According to PBEsol, a sheet of VTe5 (Cmcm) (1L nanosheet) (remark: doubtful: the k-mesh, or the interpolation on it, may be too coarse) has a WF of 4.39 eV.

According to MACE-MPA-0 (machine-learned potential), the (101) face of SrCa2Au3 (P4/mmm) (3.4 Å thick layer) has a surface energy σ of 0.61 J m-2.

At the HISS level, the (001) face of lithium peroxide (Pnma) (15.4 Å thick layer) shows an electron affinity χ of 0.93 eV.

At the PBEsol level, the (11-20) face of Sc4Ru2PdGa (R-3m) (9.1 Å thick layer) shows a density of states within about 0.2 eV of the Fermi energy of 0.677 states/eV per atom.